Computed values

crystal  symmetry  case  functional  result  lab value
2H-gallium(II) sulfide  -  +3% biaxial strain parallel to (0001)  HSE06@PBE  theoretical energy gap 1.79 eV  unstrained GaS (P63/mmc): band gap = 2.5 eV
GaBP2  R3m  -  PET-OMAD-S (machine-learned potential)  volume per atom 15.5 Å³ per atom  -
BaB6  Pm-3m  +3% biaxial strain in the (111) plane  DFT (r2SCAN)  E(ε) − E(0) 19.55 meV atom⁻¹; average in-plane stress (tensile positive) 9.228 GPa  -
silver lanthanum oxide (AgLaO2)  P6_3/mmc  -  DFT-PBEsol  lowest optical-branch frequency at the BZ center (negative for an imaginary mode) 27.62 cm-1; mean high-frequency relative permittivity 4.917; orientationally averaged refractive index in the long-wavelength limit 2.217; birefringence (ne − no) -0.073  -